Calculated properties

| Compound | System | Theory | Remark | Result |
|---|---|---|---|---|
| polar orthorhombic (Pca21) ZrO<sub>2</sub> with Ce on 6.25% of the cation sites | (111) film at -3% biaxial strain, one quasi-random Zr30Ce2O64 cell, uniform polarization reversal through the tetragonal structure | HSE06 on r²SCAN+rVV10 geometries | not checked against measurements | switching barrier 20.3 meV per formula unit |
| polar orthorhombic ZrO<sub>2</sub> (space group Pca2_1) with 3.12% of the cations replaced by Ca and 6.25% by Ta | stress-free, one quasi-random Zr29Ta2CaO64 cell, uniform polarization reversal with oxygen crossing the cation planes, through Pbcm | r²SCAN | not checked against measurements | switching barrier 141.7 meV per formula unit; energy of the reversed state relative to the start, with the dopants left in place 0.1 meV per formula unit; spontaneous polarization (half the charge switched along c) 68.0 μC/cm² |
| polar orthorhombic (Pca21) HfO<sub>2</sub> with C on 3.12% of the cation sites | stress-free, one quasi-random Hf31CO64 cell, uniform polarization reversal through the tetragonal structure | LDA | not checked against measurements; the tetragonal structure is distorted | switching barrier 96.2 meV per formula unit; energy of the reversed state relative to the start, with the dopants left in place 0.0 meV per formula unit; spontaneous polarization (half the charge switched along c) 54.3 μC/cm² |
| AlN (wurtzite), La content 8.33% of cation sites | (0001) film at -3% biaxial strain, one quasi-random Al44La4N48 cell, lowest unconstrained path found for polarization reversal in 48 formula units | r²SCAN | not checked against measurements | switching barrier 52.0 meV per formula unit |
| o-Hf<sub>0.5</sub>Zr<sub>0.5</sub>O<sub>2</sub> (Pca2₁, polar) | (111) film at +3% biaxial strain, one quasi-random Hf16Zr16O64 cell, uniform polarization reversal through the tetragonal structure | r²SCAN | not checked against measurements; the tetragonal structure is no minimum here, so the path may pass by others | switching barrier 30.9 meV per formula unit; spontaneous polarization (half the charge switched along c) 40.2 μC/cm² |
| layered Y-doped Pca2₁ ZrO<sub>2</sub>, Y on 12.5% of cation sites filling adjacent cation planes ⊥ b in turn, with compensating vacancies on 3.12% of O sites | stress-free, Zr28Y4O62 cell, lowest unconstrained path found for polarization reversal in 32 formula units | HSE06 on r²SCAN+rVV10 geometries | not checked against measurements; the polar phase is strongly distorted | switching barrier 7.2 meV per formula unit |
| Al<sub>0.83</sub>Sc<sub>0.17</sub>N (wurtzite), In content 8.33% of cation sites | stress-free, one quasi-random Al36Sc8In4N48 cell, lowest unconstrained path found for polarization reversal in 48 formula units | r²SCAN+rVV10 | not checked against measurements | switching barrier 80.3 meV per formula unit |
| polar orthorhombic (Pca21) Hf<sub>0.5</sub>Zr<sub>0.5</sub>O<sub>2</sub> with Sr on 3.12% of the cation sites and compensating vacancies on 1.56% of the O sites | stress-free, one quasi-random Zr16Hf15SrO63 cell, uniform polarization reversal through the tetragonal structure | PBEsol | not checked against measurements | switching barrier 52.2 meV per formula unit; energy of the reversed state relative to the start, with the dopants left in place 26.0 meV per formula unit; spontaneous polarization (half the charge switched along c) 49.2 μC/cm² |